Simulation summary

Calculations on a neutral Mg vacancy (site 1 of 3) in Mg5Rh6Bi (C2/m) (36-atom cell) with HSE06 hybrid DFT yield a DOS near E_F (about ±0.4 eV) of 0.323 states/eV per atom. Calculations on arsenic on the magnesium site (As_Mg) in antifluorite Mg2Ge (on 1 of 32 sublattice sites) with HSE06 hybrid DFT (remark: doubtful) yield a net spin magnetization integrated over the cell of 1 μ_B. Calculations on NbMo (Fd-3m) with HISS yield a calculated band-gap energy of 0.00 eV. With HISS, we obtain for the (11-20) surface of Hf2TiSiC4 (P3m1) (8.5 Å film) a calculated smallest direct gap of 1.786 eV.